Computed values

When hexagonal Ti₃Pd₂PtIn₃ (space group P6̄2m, #189) is calculated with r²SCAN, the bulk modulus is 136 GPa. When cubic CoGaSn (space group F4̄3m, #216) is calculated with v2-sregTM, the density of states within about 0.4 eV of the Fermi level is 0.700 states/eV per atom. We ran vdW-DF-cx on the tetragonal Ta₅Fe(110) surface (space group P4/mmm, #123) (d_slab = 4.5 Å) (remark: doubtful: it includes the strain energy of another functional's geometry) and found that its surface energy is 2.99 J/m2. When the (100) surface of Zr2Sb (space group I4/mmm) (6.1 Å film) is calculated with r2SCAN+SOC, the density of states within about 0.2 eV of the Fermi level is 1.318 states/eV per atom. We ran HSE06 on triclinic MgCd₂Se₃ (space group P1, #1) and found that its calculated widest gap near the Fermi level is 2.025 eV and its calculated gap between filled and empty levels is 2.025 eV. When the tetragonal Zr₂InAl(110) surface (space group P4/mmm, #123) (d_slab = 4.3 Å) is calculated with r2SCAN+rVV10, the work function is 3.79 eV. When a Te atom occupying a Mg lattice site (Te_Mg) in geikielite (MgTiO₃) (sublattice concentration 1/8) is calculated with r²SCAN, the substitution energy is 8.97 eV. We ran HSE06 on Pb substituting for In (site 1 of 5) in In5Ga2P2As5 (space group Cm) (1 in 20) and found that its calculated gap between filled and empty levels is 0.000 eV.